First-principles data

HSE06 on r²SCAN geometries gives a Zn atom (bonded to 4 O; 2.34 Å from the defect) at interstitial H (charge -1; as a hydroxyl; nearest metals Zn at 2.3 Å, Zn at 2.4 Å, In at 2.4 Å, Zn at 2.5 Å and Ga at 3.3 Å) in amorphous oxide with a metal composition of In:Ga:Zn = 2:1:2 (remark: such values missed their lab check; a learned potential made the glass; it may ionize in a larger cell; metals trap two of the electrons, and in HSE06 such forms are almost never as stable as charge +1) a zinc-67 quadrupolar coupling C_Q of -15.2 MHz.
LAK on r²SCAN geometries predicts that a Zn atom (neighbours O at 1.91, 2.00, 2.07 and 2.41 Å; H at 1.65 Å; nearest metal Zn at 2.86 Å; 1.65 Å from the defect) at an O vacancy with one H 3.7 Å away (charge -1; as H on metal; the missing O was bonded to 4 Zn; the metals nearest to the vacant site are Zn at 1.3 Å, Zn at 1.7 Å, Zn at 1.7 Å, Zn at 2.8 Å and In at 3.3 Å) in amorphous In-Zn-O with In:Zn = 1:3 (remark: such values missed their lab check; a learned potential made the glass; it may ionize in a larger cell; metals trap two of the electrons, and in HSE06 such forms are almost never as stable as charge +1; includes a lasting rearrangement of the glass) has a zinc-67 quadrupolar coupling C_Q of 18.6 MHz and a η (EFG) of 0.60.
HSE06 on r²SCAN geometries gives a Zn atom (bonded to 4 O; 3.75 Å from the defect) at interstitial H (charge -1; as a hydroxyl; nearest metals Zn at 2.3 Å, Zn at 2.3 Å, Ga at 2.4 Å, Zn at 2.4 Å and Zn at 2.6 Å) in amorphous Ga-Zn-O with Ga:Zn = 1:5 (remark: such values missed their lab check; a learned potential made the glass; it may ionize in a larger cell; metals trap two of the electrons, and in HSE06 such forms are almost never as stable as charge +1; the sign means little, as η is near 1) a zinc-67 quadrupolar coupling C_Q of -29.8 MHz.
r2SCAN gives a Zn atom (bonded to 3 O and 1 H; to 4 O without the defect; 1.90 Å from the defect) at an O vacancy holding two H (charge 0; as two H on metals; the missing O was bonded to 1 In and 3 Zn; nearest metals Zn at 1.8 Å, In at 1.9 Å, Zn at 2.0 Å, Zn at 3.2 Å and Zn at 3.2 Å) in amorphous InGaZnO4 of low density (4.75 g/cm³) (remark: such values missed their lab check; a learned potential made the glass; includes a lasting rearrangement of the glass) a zinc-67 quadrupolar coupling C_Q of -41.2 MHz and a η (EFG) of 0.61.